At the DFT-PBEsol level, monoclinic ordered HgS0.75Se0.25 (space group Pm, monoclinic) shows a formation enthalpy of -0.22 eV per atom.
Experimentally, BaTiO3 (Pm-3m) has a bulk modulus of 200 GPa (cubic perovskite). According to DFT-PBE, cubic BTO has a bulk modulus K of 164 GPa.
At the PBE+D3(BJ) level, hexagonal W3NbS4Se4 (space group P-6m2, hexagonal) shows an atomic volume of 18.9 A^3/atom.
At the r²SCAN+rVV10 level, 2H-WSe2 (space group P63/mmc) (+2% biaxial strain in the (0001) plane, other dimensions held) shows an E_strain of 11.75 meV/atom and a mean in-plane normal stress in the tension-positive convention of 4.479 GPa.